Calculated properties

gas-phase dissociative ionization e⁻ + Hf(allyl)(NMe2)3 → Hf(allyl)(NMe2)2 + NMe2⁺ (rearranged) + 2 e⁻; B2GP-PLYP-D3(BJ)//ωB97X-D3(BJ) (remark: not checked against measurements); thermochemical threshold energy at 0 K: 9.38 eV
gas-phase dissociative ionization e⁻ + AsMe2(SMe) → AsMe2 + SMe⁺ (rearranged) + 2 e⁻; B2GP-PLYP-D3(BJ)//ωB97X-D3(BJ) (remark: not checked against measurements); thermochemical threshold energy at 0 K: 10.49 eV